Simulation summary

Task: estimate the r2SCAN+rVV10 result for MoO2Cl2 adsorbed on a full inhibitor layer of CF3COOH (bound by CF3COOH → C2OF3* + O* + ½ H2; 3.9 per nm²) on clean (110) facet of Mo (cell footprint 1.54 nm²).
Answer: shortest distance from the molecule's O to the surface's Mo 2.03 Å, shortest Mo–O distance between the molecule and an inhibitor (Mo in the molecule, O in the inhibitor) 2.06 Å, vertical distance of the precursor's Mo above the undisturbed layer's highest heavy atom -0.9 Å and net Bader charge of the adsorbed molecule -0.43 e

Q: What does ωB97M-V//r2SCAN+rVV10 give for AlEt3 adsorbed on bare Si0.5Ge0.5(100), with buckled dimers (p(2×2)) (molecular adsorption, coverage 0.82 nm⁻²) (remark: the same calculation in r2SCAN+rVV10 missed its lab check; one random arrangement of the alloy; counts from the monomer, though the vapour can be largely dimers; at best metastable, as a reacted form is lower in r2SCAN+rVV10)?
A: The electronic adsorption energy ΔE_ads, exothermic negative is -1.36 eV.

Q: What does r2SCAN+rVV10 give for a surface Hf atom (bonded to 7 O, and to F of the adsorbate; 4.4 Å below the adsorbate-free surface's top heavy atom; one of 2 alike) beside reacted XeF2 (split into Xe (with no bond to the surface) and 2 × F (on Hf)) on amorphous HfO2 bearing 6.7 OH groups per square nanometer (areal coverage of 0.84 per square nanometer) (remark: one small patch, and a learned potential made the glass; other products may be lower)?
A: The shortest Hf–O bond length is 1.99 Å, the d_max(Hf–O) is 2.29 Å and the Hf(surface)-F(adsorbate) bond distance is 2.28 Å.

Q: What does PBEsol give for the Σ9 (552)/(-1-12)[1-10] asymmetric tilt grain boundary in fcc Ir (remark: not checked against measurements; the cut leaves faces that lie above the crystal's plain ones)?
A: The separation energy is 5.07 J/m².

Q: What does RPBE on r2SCAN geometries give for vacancy-mediated migration of Zn in AlNi (Pm-3m, no. 221) (substituting for Ni, as a complex with a vacant Ni site) (remark: not checked against measurements)?
A: The solute–vacancy binding energy (positive = attractive) is 0.06 eV.

Task: estimate the HSE06 result for a near-interface N-Si2 dangling bond in the Si3N4/Si(001) system (1.6 Å into the amorphous Si3N4 from interface 1, total charge 0, reaction: N-H + H′2 → N-H′ + HH′) (remark: one path at one site in one model; an end point may not be fully relaxed; more than one step, with one saddle converged; not checked against measurements).
Answer: transition-state energy ETS referenced to the isolated neutral passivated dangling bond and H2(g) 2.90 eV

Q: What does ωB97X-D3(BJ) give for the transition state of the gas-phase ligand exchange Ir(MeCp)(cod) + Al(CH3)3 → Ir(CH3)(cod) + Al(MeCp)(CH3)2 (singlet path; cod: 1,5-cyclooctadiene)?
A: The r_Ir–C (breaking bond) is 2.17 Å, the bond order (Mayer) of the Ir–C bond undergoing cleavage is 1.12, the r_Al–C (breaking bond) is 2.60 Å, the bond order (Mayer) of the Al–C bond undergoing cleavage is 0.21, the r(Ir–C) for the bond being formed is 2.13 Å and the Mayer bond order of the developing iridium–carbon bond is 0.95.

Q: What does r2SCAN+rVV10 give for a free-standing (100) film of 8 cation layers cut from tetragonal (P42/nmc) Hf0.5Zr0.5O2 (indexed on a 3.6 × 3.6 × 5.2 Å cell, Hf and Zr in alternate planes, with 5 H2O taken up on each face per 37 Å² cell) (remark: not checked against measurements; some molecules are loosely bound and turn easily; sensitive to the arrangement of H)?
A: The interplanar spacing of cation planes 1 and 2, indexed from the surface with the higher vacuum energy level is 1.619 Å, the interplanar spacing of cation planes 2 and 3, indexed from the surface with the higher vacuum energy level is 1.900 Å, the interplanar spacing of cation planes 3 and 4, indexed from the surface with the higher vacuum energy level is 1.710 Å, the interplanar spacing of cation planes 4 and 5, indexed from the surface with the higher vacuum energy level is 1.875 Å, the interplanar spacing of cation planes 5 and 6, indexed from the surface with the higher vacuum energy level is 1.681 Å and the interplanar spacing of cation planes 6 and 7, indexed from the surface with the higher vacuum energy level is 2.008 Å.

Q: What does LDA give for monoclinic (P21/c) ZrO2 with Sc on 6.25% of the cation sites and Mo on 3.12% of the cation sites (stress-free, one quasi-random Zr29Sc2MoO64 cell)?
A: The average low-frequency dielectric constant at constant strain is 20.1, the smallest principal component of the clamped static dielectric tensor is 16.2, the intermediate principal static dielectric constant (strain-clamped) is 21.0 and the maximum principal value of the clamped static dielectric tensor (constant strain) is 23.2.

Task: estimate the RPA+rSE@PBEsol//r2SCAN+rVV10 result for AlMe3 adsorbed on a free monolayer of WS2 (molecular adsorption, coverage 0.72 nm⁻²) (remark: not checked against measurements; counts from the monomer, though the vapour can be largely dimers).
Answer: electronic adsorption energy ΔE_ads, exothermic negative -0.53 eV

Q: What does r2SCAN give for an O atom (bonded to 3 In and 1 Ga; to 2 In, 1 Ga and 1 Zn without the defect; 3.74 Å from the defect) at an O vacancy holding one H (charge -1; as H on metal; the missing O was bonded to 1 In, 1 Ga and 1 Zn; nearest metals Zn at 1.9 Å, In at 2.2 Å, Ga at 2.4 Å, Ga at 3.0 Å and Ga at 3.4 Å) in amorphous indium gallium zinc oxide with an atomic ratio of In:Ga:Zn = 2:1:1 (remark: not checked against measurements; a learned potential made the glass; metals trap two of the electrons, and in HSE06 such forms are almost never as stable as charge +1; includes a lasting rearrangement of the glass; without the cell's charged background, about 0.2 eV higher per unit of positive charge; with the core hole its sign may differ)?
A: The initial-state contribution to the O 1s binding energy shift from the average over O atoms in the defect-free film is -0.12 eV and the initial-state oxygen 1s core-electron binding energy minus that of the same atom without the defect is -0.40 eV.

Q: What does r2SCAN give for an O atom (bonded to 1 In, 1 Ga and 2 Zn at 1.90 to 2.19 Å) in amorphous indium gallium zinc oxide with an atomic ratio of In:Ga:Zn = 2:1:3 (pristine, quenched model 2) (remark: such values missed their lab check; a learned potential made the glass)?
A: The ¹⁷O quadrupole coupling constant (C_Q) is -3.01 MHz and the EFG tensor asymmetry is 0.16.

Task: estimate the r2SCAN-D4//ωB97X-D3(BJ) result for the gas-phase dissociative ionization e⁻ + GaMe(dmae) → Ga(dmae)⁺ + CH3 + 2 e⁻ (dmae: 2-dimethylaminoethoxo) (remark: not checked against measurements).
Answer: thermodynamic energy threshold E_thr at 0 K 8.45 eV

Task: estimate the r2SCAN result for a freestanding 1.06 nm thick membrane with (110) surface orientation, made of AlIr (Pm-3m, no. 221) (5-atomic-layer slab, ordered Cl adsorption on the top side at a coverage of 7.9 × 10¹⁴ atoms/cm², conduction along [001] at 300 K) (remark: not checked against measurements; the adsorbed atoms are so close that they probably repel and overlap).
Answer: width-normalised ballistic conductance for a chemical potential shift of -0.2 eV 9.91 G₀/nm, width-normalised ballistic conductance for a chemical potential shift of -0.1 eV 9.42 G₀/nm, width-normalised ballistic conductance for a chemical potential shift of +0.1 eV 8.71 G₀/nm and width-normalised ballistic conductance for a chemical potential shift of +0.2 eV 7.85 G₀/nm

Q: What does LAK on r2SCAN geometries give for an O atom (bonded to 4 In; 3.87 Å from the defect) at an O vacancy (charge 0; the missing O was bonded to 3 In; nearest metals In at 1.8 Å, In at 1.9 Å, In at 2.7 Å, Zn at 3.0 Å and Zn at 3.3 Å) in amorphous In-Zn oxide (In:Zn = 1:1) (remark: such values missed their lab check; a learned potential made the glass)?
A: The ¹⁷O quadrupole coupling constant (C_Q) is 1.20 MHz.

Task: estimate the scalar-relativistic CCSD(T) result for a neutral Ta atom interacting with a neutral Bi atom in vacuum (lowest-energy electronic solution found, head-on encounter, energy as ECM) (remark: not checked against measurements; lacks spin-orbit coupling, which matters here).
Answer: turning-point distance for a collision energy of 1 eV 2.082 Å, turning-point distance for a collision energy of 3 eV 2.002 Å, turning-point distance for a collision energy of 10 eV 1.830 Å, turning-point distance for a collision energy of 30 eV 1.595 Å and turning-point distance for a collision energy of 100 eV 1.301 Å

Task: estimate the r2SCAN result for the Σ83 (735)[11-2] symmetric tilt grain boundary in fcc Cu (remark: this method missed its lab check).
Answer: GB energy 0.988 J/m² and interface excess volume per area 0.28 Å

Task: estimate the transition-state theory on optB88-vdW//r2SCAN+rVV10 result for the reaction N-H* + SiMe3(NHSiMe3) → N-SiMe3* + SiMe3(NH2) (SiMe3(NHSiMe3) = hexamethyldisilazane) on amorphous Si3N4 with 4.3×10¹⁴ cm⁻² NH2 and 4.3×10¹⁴ cm⁻² NH (supercell area 1.16 nm², p_gas = 10 Pa) (remark: r2SCAN+rVV10 missed its lab check on sticking probabilities; its edge-sharing tetrahedra may be unusually reactive; one patch of a glass that a learned potential made; the slab has a lower form).
Answer: log₁₀ of the net reaction rate per surface site (s⁻¹) at 150 °C, side reactions ignored -10.6, log₁₀ of the net reaction rate per surface site (s⁻¹) at 250 °C, side reactions ignored -9.0, log₁₀ of the net reaction rate per surface site (s⁻¹) at 350 °C, side reactions ignored -7.8 and log₁₀ of the net reaction rate per surface site (s⁻¹) at 450 °C, side reactions ignored -7.0

Q: What does r2SCAN give for an O-enriched Mo(110)/a-Al2O3/Mo(110) stack (+6.2 O/nm²) (at interface 2) (remark: one small model of the interface; the same calculation in HSE06 failed its lab check)?
A: The metal/oxide electron barrier height is 1.40 eV.

Q: What does ωB97M-V/SMD//B3LYP-D4 give for Ge-O bond breaking by H2O in the water-solvated GeCl(OH)2-OGeH3 cluster model of GeO2 (neat H₂O, associative path, 3 added explicit H₂O) (remark: this method missed its lab check)?
A: The ΔE(IM3, adduct) relative to separated reactants is -43.3 kJ mol⁻¹, the electronic energy of TS4 (Ge–O bond cleavage) relative to the separated reactants is -23.9 kJ mol⁻¹ and the electronic energy ΔE of the product complex referenced to the free reactants is -33.9 kJ mol⁻¹.

Q: What does r2SCAN-D4//rev-vdW-DF2 give for solid Al(C12H28NSi2)2(Me) (C12H28NSi2 has SMILES CC(C)(C)C(=C[Si](C)(C)C)[N-][Si](C)(C)C) (molecular crystal in the P21/c structure, primitive cell of 4 formula units) (remark: the same calculation in rev-vdW-DF2 missed its lab check on differences between like compounds)?
A: The static-lattice sublimation energy is 125.5 kJ mol⁻¹, the sublimation enthalpy at 298 K from the static energy with a −2RT correction is 120.5 kJ mol⁻¹ and the D4 vdW part of the vibrationless sublimation energy is 98.1 kJ mol⁻¹.

Task: estimate the r2SCAN result for a Ga atom (with a share of the trapped electrons; neighbours O at 1.88, 1.90 and 1.91 Å; nearest metal Ga at 2.49 Å; 3.48 Å from the defect) at interstitial H (charge -1; as a hydroxyl; nearest metals Ga at 2.6 Å, Ga at 2.6 Å, Ga at 2.8 Å, Ga at 2.8 Å and Ga at 2.9 Å) in Ga2O3 in the amorphous phase (remark: such values missed their lab check; a learned potential made the glass; metals trap two of the electrons, and in HSE06 such forms are almost never as stable as charge +1).
Answer: ⁷¹Ga quadrupolar coupling constant C_Q -25.0 MHz and EFG tensor asymmetry 0.53

Task: estimate the r2SCAN result for a freestanding 1.16 nm thick membrane with (110) surface orientation, made of Ag (Fm-3m, no. 225) (at 300 K, for charge transport in the [001] direction in a slab of 8 atomic planes) (remark: not checked against measurements).
Answer: width-normalised ballistic conductance for a chemical potential shift of -0.2 eV 11.4 G₀/nm, width-normalised ballistic conductance for a chemical potential shift of -0.1 eV 11.7 G₀/nm, width-normalised ballistic conductance for a chemical potential shift of +0.1 eV 11.4 G₀/nm and width-normalised ballistic conductance for a chemical potential shift of +0.2 eV 11.5 G₀/nm

Task: estimate the PBE0-D3(BJ) result for gaseous Ni(CO)3(PF3).
Answer: μ 0.43 D, HOMO energy, E_HOMO -7.75 eV, computed ΔE_HOMO-LUMO 6.46 eV, E_ZPE 91.8 kJ mol⁻¹, S°(298 K) 465 J/(mol K) and harmonic IR peak position of the most intense band 2149 cm⁻¹